Within DFT-PBE, the (11-20) surface plane of hexagonal MoP (6.4 Å thick film) is found to have a work function of 4.7 eV. Within DFT-PBE, a (001) thin film of Co-Fe compound CoFe (around 8 Å thick, {110} surface in the parent cubic setting, substitutional Ru on the outermost Fe sites) is found to have a work function of 4.9 eV.